{"compound": "CdS₂Zn", "space_group": "P6₃mc", "method": "DFT-PBEsol", "lowest optical phonon at the zone centre (negative if imaginary) [cm⁻¹]": 36.58, "mean lattice thermal conductivity at 300 K [W/(m K)]": 9.647, "lattice thermal conductivity across the c axis at 300 K [W/(m K)]": 9.979, "lattice thermal conductivity along the c axis at 300 K [W/(m K)]": 8.983, "mean lattice thermal conductivity at 300 K with a single isotope of each element [W/(m K)]": 10.15}
{"compound": "Cl₄Cs₃Rb", "space_group": "Pm3̄m", "method": "DFT-PBEsol", "theoretical band gap [eV]": 4.8}